DFT results

| formula | space group | case | theory | remark | result |
|---|---|---|---|---|---|
| Ni2GeSi(010) surface | Pmc21, #26 | 16.8 Å film | GGA-PBE | doubtful: it includes the strain energy of another functional's geometry | surface energy per unit area 2.04 J/m^2 |
| AlB5N6 | Cm, #8 | ultrathin sheet, 1 layer | HSE06@PBE | doubtful | E_vac − E_VBM 6.42 eV |
| AlGa3O6 | Cm, #8 | - | GGA-PBEsol | - | mean atomic volume 10.2 Å³/atom |
| GeSiO4(100) surface | P21, #4 | 4.3 Å film | MACE-MPA-0 (machine-learned potential) | - | surface energy per unit area 0.46 J/m^2 |
| Na2Au | I4/mcm, #140 | - | r²SCAN+SOC | doubtful: it includes the strain energy of another functional's geometry | ΔEf -0.27 eV per atom |
| Ga4Al3N4P3 | Cm, #8 | - | GGA-PBE | doubtful: it includes the strain energy of another functional's geometry | ΔEf -0.48 eV per atom |
| Ge11Si | P3m1, #156 | - | GGA-PBE | doubtful: it includes the strain energy of another functional's geometry | ΔEf 0.01 eV per atom |
| HfTiN2(100) surface | P4/nmm, #129 | 6.3 Å film | GGA-PBE | - | work function 3.46 eV |
| PbAs2O6 | P-31m, #162 | - | GGA-PBE | - | bulk modulus 112 GPa |
| CdZn4Te5(100) surface | I-4m2, #119 | 8.9 Å film | GGA-PBE | - | E_vac − E_VBM 5.20 eV |
| ZnCd3Se4 | P-43m, #215 | - | HSE | - | theoretical energy gap 1.88 eV |
| SrHg | R-3m | - | DFT-LDA | - | theoretical energy gap 0.00 eV |
| HfZrC2 | P4/mmm, #123 | - | GGA-PBE | - | a-axis lattice constant 3.309 Å; c lattice constant 4.678 Å |
| AlB2P3(11-20) surface | P3m1, #156 | 3.4 Å film | RPBE | - | electron affinity 3.87 eV |
| WC-type zirconium monotelluride | - | neutral native tellurium interstitial (Te(i)), 36-atom cell | GGA-PBEsol | - | density of states within about 0.4 eV of the Fermi energy 0.329 states/eV per atom |
| molybdenum monophosphide | P63/mmc, #194 | - | LAK | - | density of states within about 0.4 eV of the Fermi energy 0.404 states/eV per atom |